formula	space group	case	functional	remark	result
monoclinic HfO2	-	nitrogen–scandium defect pair (N_O–Sc_Hf)	PBE0	-	pair binding energy (N_O²⁺ + Sc_Hf⁻ -> (N_O–Sc_Hf)⁺, energy released on pairing) 0.86 eV; pair binding energy (N_O⁻ + Sc_Hf⁻ -> (N_O–Sc_Hf)²⁻, energy released on pairing) -0.39 eV
monoclinic O2Zr	-	calcium–silicon defect pair (Ca_Zr–Si_Zr)	r2SCAN	some electrons of Ca_Zr–Si_Zr(-3) may be the host's own	pair binding energy (Ca_Zr²⁻ + Si_Zr⁻ -> (Ca_Zr–Si_Zr)³⁻, energy released on pairing) 0.19 eV
quartz (O2Si)	P3221	boron–zirconium defect pair (B_Si–Zr_Si)	r2SCAN	-	pair binding energy (B_Si⁰ + Zr_Si⁰ -> (B_Si–Zr_Si)⁰, energy released on pairing) 0.47 eV; pair binding energy (B_Si⁻ + Zr_Si⁰ -> (B_Si–Zr_Si)⁻, energy released on pairing) 0.32 eV
HfO4Zr	Pc	oxygen–oxygen defect pair (O_i–O_i), ordered alloy structure	PBE0	O_i–O_i(-4) may not be converged	pair binding energy (O_i²⁻ + O_i²⁻ -> (O_i–O_i)⁴⁻, energy released on pairing) 0.63 eV